Within PBEsol ΔSCF on r2SCAN+rVV10 geometries, a Ru atom (bonded to 7 C, and to 3 Ru of the surface) of intact adsorbed tricarbonyl(1,3-cyclohexadiene)ruthenium on Ru(0001)-(2×2) with 0.25 ML of O in hcp sites (coverage 0.99 per nm²) (remark: its lab check passed, but had no case like this; less sure for a transition metal in a compound) is found to have a Ru 3d5/2 core-electron binding energy (CEBE) from E$_F$ on a scale anchored to one measured line of 280.61 eV and a Ru 3d5/2 CLS relative to the substrate component of 0.61 eV.
Mg4 cluster on W(110) (lowest flat-lying form) was studied in r2SCAN+rVV10, where its smallest Mg-Mg separation within the cluster equals 3.08 Å, its minimum distance to surface W atoms equals 2.76 Å, its total Bader charge of the cluster equals 4.61 e, its μ$_{spin}$(cluster), Hirshfeld equals 0.0 μB and its adhesion energy from a single-point free-cluster reference at the supported geometry (positive if bound) equals 9.02 eV.
Within RPBE//r2SCAN+rVV10, the reaction SiF4(g) → SiF3* + F* (dissociative adsorption) at two bonded surface atoms (bare Si and bare Si) on otherwise H-covered Si(110) (1.25 nm² cell) (remark: r2SCAN+rVV10 missed its lab check on barriers) is found to have an intrinsic activation energy (adsorbed state to transition state) of 0.63 eV, a TS energy relative to isolated reactants of 0.78 eV, an energy barrier in the reverse direction of 2.03 eV and a maximum cumulative rise in energy from any state to a later one on the reaction profile, net of any dips of 0.78 eV.
Within RPBE, Mg substituting for Si at the (112)[1-10] symmetric tilt grain boundary in C11b MoSi2 (one solute atom per 0.82 nm²) (remark: not checked against measurements; the solute relaxes over 1 Å off that site) is found to have a min E$_{seg}$ vs. substitutional solute in bulk MoSi$_2$ (E$_{seg}$ < 0: segregation favored) of -0.54 eV.
Within HSE06 on r2SCAN+rVV10 geometries, a Pca2_1 HfO$_2$ (111) slab in vacuum (3 cation layers) (polar axis c, bare) (remark: not checked against measurements; includes the effect of the field from its faces' net charge) is found to have a surface excess energy per unit area relative to the parent crystal, averaged over both sides of 1.285 J/m^2 and a ΔE vs. bulk monoclinic (P21/c) of 672.8 meV per cation.
An O atom (bonded to 3 In and 1 Zn; 3.55 Å from the defect) at interstitial H (charge -1; as H on metal; nearest metals In at 1.8 Å, In at 1.9 Å, Ga at 3.1 Å, Ga at 3.2 Å and Zn at 3.4 Å) in a-InGaZnO$_4$ was studied in LAK on r2SCAN geometries (remark: such values missed their lab check; a learned potential made the glass; usually not the lowest form at this charge; includes a lasting rearrangement of the glass), where its NQCC C_Q for ¹⁷O equals -1.99 MHz.
Within HSE06, $\mathrm{N_{O}}$-$\mathrm{V_{O}}$ in rutile SnO$_2$ (space group P4$_2$/mnm) (charge +2, spin 1/2, about C2v symmetry, nucleus: Sn with 5 O at 2.03 to 2.06 Å and 1 N at 2.25 Å, 2.25 Å from the atom with the most spin) is found to have an integrated spin magnetization in the atom's Voronoi volume of -0.005 electrons, an atomic s spin population ρ$_s$ (PAW sphere) of -0.004 electrons, a l = 1 component of the spin population in the atom's PAW sphere of -0.006 electrons, a d-orbital spin population in the atom's PAW sphere of -0.001 electrons and a f-orbital spin population in the atom's PAW sphere of 0.001 electrons.
Within ωB97M-V//ωB97X-D3(BJ), ZnHCl⁺ → Cl⁺ + ZnH in the gas phase (remark: not checked against measurements) is found to have a dissociation energy D_0 of 6.32 eV.
Within HSE06 on r2SCAN geometries, an In atom (bonded to 5 O; 3.10 Å from the defect) at interstitial H (charge +1; as a hydroxyl; nearest metals Zn at 2.5 Å, Zn at 2.5 Å, In at 2.8 Å, In at 2.9 Å and In at 3.1 Å) in amorphous InZnO_x (In/Zn = 1/1) (remark: such values missed their lab check, which had only other elements; a learned potential made the glass) is found to have a ¹¹⁵In NMR quadrupolar coupling parameter C_Q of 255 MHz.
Within LDA, wurtzite AlN containing 8.33 at.% lutetium relative to total cations ((0001) film at -1% biaxial strain, one quasi-random Al44Lu4N48 cell, single domain) (remark: not checked against measurements) is found to have a C11 of 373 GPa, a C12 of 158 GPa, a C13 of 125 GPa, a C33 of 343 GPa and a C44 of 102 GPa.
$\mathrm{V_{C}}$-$\mathrm{V_{Si}}$ in 4H-SiC (on the hexagonal site of Si and the quasi-cubic site of C, net spin 1 μB at charge +1 and 2 μB at charge 0) was studied in r²SCAN (remark: the spin is unsure; may be a broken-symmetry spin state; such values missed their lab check), where its Franck–Condon shift d$_{FC}$ in charge state +1, from the geometry of charge state 0 equals 0.24 eV, its Huang–Rhys factor in charge state +1, starting from the geometry of charge state 0 equals 3.6, its effective harmonic phonon energy of the q = +1 potential energy curve in the +1/0 configuration coordinate diagram equals 54 meV, its Franck–Condon shift d$_{FC}$ in charge state 0, from the geometry of charge state +1 equals 0.25 eV, its Huang–Rhys factor in charge state 0, starting from the geometry of charge state +1 equals 3.6 and its effective harmonic phonon energy of the q = 0 potential energy curve in the +1/0 configuration coordinate diagram equals 55 meV.
Within r²SCAN, an In atom (bonded to 5 O; 3.12 Å from the defect) at interstitial H (charge -1; as H on metal; nearest metals In at 1.7 Å, In at 3.1 Å, In at 3.2 Å, Ga at 3.4 Å and Ga at 3.5 Å) in a-InGaZnO (In:Ga:Zn = 2:2:1) (remark: not checked against measurements; a learned potential made the glass; usually not the lowest form at this charge; includes a lasting rearrangement of the glass; without the cell's charged background, about 0.2 eV higher per unit of positive charge; with the core hole its sign may differ) is found to have an initial-state indium 1s core-electron binding energy minus its mean value in the film without defects of -0.01 eV and a ΔE$_B$(In 1s, initial state) with respect to the same site in the defect-free cell of 0.04 eV.
Within HSE06, Fe on Ti's site in anatase TiO2 (space group I41/amd) (charge 0, spin 2, about D2d symmetry, nucleus: Ti with 6 O at 1.88 to 2.01 Å, 3.04 Å from the atom with the most spin, mean of 4 alike) is found to have an integrated spin magnetization in the atom's Voronoi volume of 0.006 electrons, an atomic s spin population ρ$_s$ (PAW sphere) of 0.001 electrons, a l = 1 component of the spin population in the atom's PAW sphere of 0.001 electrons and a d-orbital spin population in the atom's PAW sphere of 0.005 electrons.
Within r²SCAN, polar orthorhombic (Pca21) ZrO2 with Mg on 3.12% of the cation sites and compensating vacancies on 1.56% of the O sites (clamped to the polar phase's (001) plane at -2% biaxial strain, in its own lowest orientation, one quasi-random Zr31MgO63 cell) (remark: not checked against measurements) is found to have a ΔE relative to the polar Pca2_1 film of -23.2 meV per formula unit.
tetragonal (P42/nmc) HfO2 with Ce on 37.5% of the cation sites (stress-free, one quasi-random Hf20Ce12O64 cell) was studied in r2SCAN+rVV10 (remark: this method missed its lab check; the polar phase is strongly distorted; the tetragonal cell is distorted, and is tetragonal only on average), where its energy referenced to the polar Pca21 structure equals -13.2 meV per formula unit.
Within HSE06 ΔSCF on r2SCAN+rVV10 geometries, a Hf atom (in C7H20HfN3; bonded to 3 N, and to 2 O of the surface) of the adsorbed product of the step O-Hf(NEtMe)3* + MeNH2 → O-Hf(NHMe)(NEtMe)2* + HNEtMe (earlier: Hf(NEtMe)4 binds at O-H and loses NEtMe as HNEtMe) on (101) surface of α-cristobalite SiO$_2$ with a single-silanol density of 4.9 nm⁻² (coverage 0.61 per nm²) (remark: not checked against measurements; the product may have lower forms; less sure for a transition metal in a compound) is found to have a Hf 4f7/2 core-level shift with respect to Hf bound to 4 N in gas-phase TEMAH of 0.86 eV.
the gas-phase dissociative ionization e⁻ + ZrF2Cl2 → ZrF2Cl⁺ + Cl + 2 e⁻ was studied in CCSD(T)//ωB97X-D3(BJ) (remark: not checked against measurements), where its reaction threshold energy from thermochemistry at 0 K equals 12.95 eV.
Within ωB97M-V//ωB97X-D3(BJ), the gas-phase dissociative electron attachment e⁻ + Si(OH)3(OEt) → Si(OH)2(OEt)⁻ + OH (remark: not checked against measurements) is found to have a reaction threshold energy from thermochemistry at 0 K of 4.42 eV.
Within r²SCAN, TaN (space group P-6m2) (WC-type structure, in shear on (10-10) along [0001], other stresses relaxed) is found to have a shear-induced dilatation at 15.4% shear strain of 2.2 %, a shear-induced dilatation at 17.5% shear strain of 2.8 % and a shear-induced dilatation at 21% shear strain of 3.8 %.
Within ωB97M-V//ωB97X-D3(BJ), the gas-phase ion-pair formation e⁻ + SiMe2(OEt)2 → SiMe2(OEt)⁺ + OEt⁻ + e⁻ (remark: not checked against measurements) is found to have a reaction threshold energy from thermochemistry at 0 K of 9.40 eV.
gaseous W(PF3)2 (name: bis(trifluorophosphine)tungsten) was studied in r2SCAN-D4//ωB97X-D3(BJ) (remark: not checked against measurements; a ground state's spin is unsure), where its adiabatic ionization energy (AIE) equals 7.14 eV.
the gas-phase dissociation C5F10O → (CF3)2CFCO + CF3 (parent molecule: perfluoro(3-methyl-2-butanone)) was studied in ωB97M-V//ωB97X-D3(BJ) (remark: not checked against measurements), where its bond cleavage energy at 0 K equals 3.51 eV.
Cu3Sn (space group P63/mmc) ((10-11) top surface, current in that plane and perpendicular to [-12-10], single crystal with fully diffuse surfaces) was studied in r2SCAN + a Boltzmann size-effect model (remark: not checked against measurements; its bulk resistivity comes from a calculation that missed its lab check), where its ρ$_{film}$ (5 nm, 295 K) equals 18.8 micro-ohm cm, its ρ$_{film}$ (10 nm, 295 K) equals 13.0 micro-ohm cm and its ρ$_{film}$ (20 nm, 295 K) equals 9.93 micro-ohm cm.
Within collision-limit rate theory on PBE0-D3(BJ)//ωB97X-D3(BJ), ScBr$_3$ + AlH(CH$_3$)$_2$ → ScHBr$_2$ + Al(CH$_3$)$_2$Br (gas-phase ligand exchange) (remark: not checked against measurements; no saddle was found, and the real rate may be far lower; the pair may be trapped as a complex) is found to have an upper bound on log10(k$_∞$/cm³ molecule⁻¹ s⁻¹) at 100 °C of -16.0, an upper bound on log10(k$_∞$/cm³ molecule⁻¹ s⁻¹) at 200 °C of -14.3, an upper bound on log10(k$_∞$/cm³ molecule⁻¹ s⁻¹) at 300 °C of -13.2 and an upper bound on log10(k$_∞$/cm³ molecule⁻¹ s⁻¹) at 400 °C of -12.5.